First-principles data

[DFT (r2SCAN)] tetragonal AlFe₂Mn [P4/mmm]: avg. Bader charge (Fe) = -0.39 e, avg. Bader charge (Mn) = -0.30 e, avg. Bader charge (Al) = 1.09 e
[DFT (r2SCAN)] Li4AlIrO6 [C2]: avg. Bader charge (Li) = 0.90 e, avg. Bader charge (Al) = 2.58 e, avg. Bader charge (Ir) = 1.96 e, avg. Bader charge (O) = -1.36 e
[DFT (r2SCAN)] orthorhombic B₄OsTb [Pbam]: avg. Bader charge (Tb) = 1.70 e, avg. Bader charge (Os) = -0.06 e, avg. Bader charge (B) = -0.41 e
[r2SCAN+U] Mn11Fe(PO4)12 [Pm]: avg. Bader charge (Mn) = 1.94 e, avg. Bader charge (Fe) = 2.03 e, avg. Bader charge (P) = 3.88 e, avg. Bader charge (O) = -1.46 e
[DFT (r2SCAN)] orthorhombic CCr₂PZr [Cmcm]: avg. Bader charge (Zr) = 1.86 e, avg. Bader charge (Cr) = 0.71 e, avg. Bader charge (C) = -1.78 e, avg. Bader charge (P) = -1.51 e
[r2SCAN+rVV10] triclinic NbH₁₀C₄OS₂Cl₃ [P1]: avg. Bader charge (Nb) = 2.43 e, avg. Bader charge (H) = 0.08 e, avg. Bader charge (C) = -0.12 e, avg. Bader charge (O) = -0.89 e, avg. Bader charge (S) = -0.05 e, avg. Bader charge (Cl) = -0.60 e
[r2SCAN+rVV10] monoclinic Br₃Cs₂Tl [C2/m]: avg. Bader charge (Cs) = 0.83 e, avg. Bader charge (Tl) = 0.68 e, avg. Bader charge (Br) = -0.78 e
[DFT (r2SCAN)] Ni3Al2 [Fdd2]: avg. Bader charge (Ni) = -1.23 e, avg. Bader charge (Al) = 1.85 e
[DFT (r2SCAN)] orthorhombic C₂OY₄ [Imma]: avg. Bader charge (Y) = 1.68 e, avg. Bader charge (C) = -2.29 e, avg. Bader charge (O) = -1.55 e
[DFT (r2SCAN)] monoclinic Mg₃Ni₂Y₄ [P2/m]: avg. Bader charge (Y) = 1.25 e, avg. Bader charge (Mg) = -0.18 e, avg. Bader charge (Ni) = -2.23 e
[DFT (r2SCAN)] tetragonal Mg₄Pd₅Y [P4/mmm]: avg. Bader charge (Y) = 1.59 e, avg. Bader charge (Mg) = 1.58 e, avg. Bader charge (Pd) = -1.58 e
[DFT (r2SCAN)] orthorhombic Ag₇Mg₂Zn₂ [Imm2]: avg. Bader charge (Mg) = 1.57 e, avg. Bader charge (Ag) = -0.50 e, avg. Bader charge (Zn) = 0.17 e